Computed values

Sr2FeCoN4 in Cmc2_1, No. 36 was studied in DFT-LDA (remark: doubtful: it includes the strain energy of another functional's geometry), where its ΔH_mix relative to SrFeN2 (Cmce) and SrCoN2 (Cmce) equals -17.25 meV/atom.